Simulation summary

formula; space group; case; method; remark; result
freestanding ZrO2 membrane with (101) faces and 6 cation layers, derived from the tetragonal P42/nmc polymorph; -; indexed on a 3.6 × 3.6 × 5.2 Å cell, with 2 H2O taken up on each face, doped with 1 La for Zr and 1 interstitial H per 45 Å² cell, dopants in the outermost cation layer; LDA on r2SCAN+rVV10 geometries; "the same calculation in r2SCAN+rVV10 missed its lab check; includes a lasting rearrangement of the host"; dopant segregation energy (mid-film reference, negative when segregation is favored) -2.220 eV per La
CH3C(CH2)NCCHN on Co/Si-terminated CoSi2(110); -; -; rev-vdW-DF2; -; "total net Bader charge summed over the adsorbate atoms -2.34 e; work function shift on adsorption at 1 adsorbate per 1.21 nm² -0.49 eV; highest harmonic vibrational frequency of the adsorbate 3054 cm^-1"
CuAu-I ordered InGaAs2; P-4m2; S on As's site next to interstitial H, an ordered alloy, in its lowest form at each charge; HSE06; "the pair may not be bound; not checked against measurements"; "thermodynamic transition level ε(+2/0) relative to the valence band maximum at a hydrostatic volumetric strain of -1.5% 0.258 eV; thermodynamic transition level ε(+2/0) relative to the valence band maximum at a hydrostatic volumetric strain of +1.5% 0.320 eV; (+2/0) charge transition level above the VBM at -2% biaxial strain in the (001) plane 0.178 eV; (+2/0) charge transition level above the VBM at +2% biaxial strain in the (001) plane 0.365 eV; ε(+2/0) − E_VBM for the lowest-energy orientation under uniaxial stress along tetragonal [100] at -1% strain 0.226 eV; ε(+2/0) − E_VBM for the lowest-energy orientation under uniaxial stress along tetragonal [100] at +1% strain 0.283 eV"
monolayer of MoS2, then modified (S replaced by 2 O: 2.9 per nm²); -; recoil ejection of O from the surface, O recoil perpendicular to and away from the surface, outermost site, 1 O–Mo surface bond, cell area 1.40 nm², 0 K; r2SCAN molecular dynamics; "not checked against measurements; from the kinematics of one elastic head-on hit from behind, so not a sputtering threshold"; "minimum He ion energy needed to transfer the threshold recoil energy 11.1 eV; minimum Ne ion energy needed to transfer the threshold recoil energy 7.23 eV; minimum Ar ion energy needed to transfer the threshold recoil energy 8.74 eV; minimum Kr ion energy needed to transfer the threshold recoil energy 13.3 eV; minimum Xe ion energy needed to transfer the threshold recoil energy 18.4 eV; threshold electron energy for knock-on ejection 49.6 keV"
reaction WH2Cp2(g) + 1/4 CH3CH(CH3)OH(g) → W(s) + 7/2 CH3CCH(g) + 1/4 CO(g); -; -; rev-vdW-DF2; this method missed its lab check, putting depositions too far uphill; "reaction energy without zero-point or thermal corrections 4.90 eV; Gibbs free energy of reaction at 200 °C and 1 bar partial pressure of each gas 2.37 eV; Gibbs free energy of reaction at 300 °C and 1 bar partial pressure of each gas 1.87 eV; Gibbs free energy of reaction at 400 °C and 1 bar partial pressure of each gas 1.37 eV"
zinc-blende ZnS; -; phosphorus-on-sulfur substitution, spin-polarized, total moment 1 μB at charge state +2 and 0 μB at charge state +1; HSE06; "one charge is never the lowest (negative U); from an extrapolated curve; such values missed their lab check"; "ΔE_rel at q = +2, initial geometry q = +1 0.53 eV; mean number of phonons emitted (Huang–Rhys factor) on relaxing in charge state +2 from the charge +1 geometry 35"
gaseous NO3; -; name: the neutral radical of the nitrato ligand; G0W0@ωB97X-D3(BJ)//ωB97X-D3(BJ); not checked against measurements; "binding energy of occupied level 7 counted down from the HOMO, degenerate levels counted once 20.1 eV; binding energy of occupied level 8 counted down from the HOMO, degenerate levels counted once 20.6 eV; binding energy of occupied level 9 counted down from the HOMO, degenerate levels counted once 21.8 eV; binding energy of occupied level 10 counted down from the HOMO, degenerate levels counted once 22.4 eV; binding energy of occupied level 11 counted down from the HOMO, degenerate levels counted once 33.0 eV; binding energy of occupied level 12 counted down from the HOMO, degenerate levels counted once 33.9 eV"
SiO2(101) (α-cristobalite, 4.9 single silanols/nm²); -; "band of the Si-O stretch of O bonded to Hf and Si (mixed with the Hf-O stretch of O bonded to Hf and Si; one mode per cell) at the reacting site before the step Hf-O-H* + Ti(OMe)4 → Hf-O-Ti(OMe)3* + MeOH (earlier: HfCl4 binds at O-H and loses Cl as HCl, then H2O replaces the grafted group's Cl with OH, releasing HCl (three times)), in-plane cell area of 1.6 nm²"; rev-vdW-DF2; not checked against measurements; IR intensity per cell from the dynamic dipole normal to the surface 350 km/mol